Calculated properties

a-InGaZnO4 (low density, 4.75 g/cc), O atom (bonded to 1 In and 2 Ga; 3.51 Å from the defect) at interstitial H (charge -1; as a hydroxyl; nearest metals Ga at 2.4 Å, Zn at 2.5 Å, In at 2.5 Å, Zn at 3.0 Å and In at 3.0 Å) by LAK on r2SCAN geometries (remark: such values missed their lab check; a learned potential made the glass; it may ionize in a larger cell; metals trap two of the electrons, and in HSE06 such forms are almost never as stable as charge +1) → ¹⁷O quadrupole coupling constant (C_Q) 4.21 MHz